Calculated properties

r2SCAN+rVV10 gives a film of CrB-type TaB(010) on orthorhombic KO(110) (remark: this method failed a lab check: work of separation) an interface separation energy of 3.43 J m⁻². r2SCAN+rVV10 gives a film of cubic MgS(100) on hexagonal LaBr3(10-11) an interface separation energy of 0.233 J m⁻², a minimum distance across the interface d_min of 2.78 Å and an interfacial dipole shift of -0.310 eV.